| Crystal | Space group | Case | Functional | Result |
|---|---|---|---|---|
| H at the Σ5 (210)[001] symmetric tilt grain boundary in bcc Mo | - | interstitial, 1.13 solute atoms per nm² | r²SCAN | minimum H-Mo distance 1.99 Å; H solute Bader net charge -0.51 e; dilation normal to the GB plane relative to the clean GB 0.01 Å |
| Mo2C | Pbcn | V_C–H complex, H next to 6 Mo | r²SCAN | minimum H-Mo distance 2.05 Å; off-centre distance of hydrogen from the closest ideal carbon site (vacated) 0.02 Å |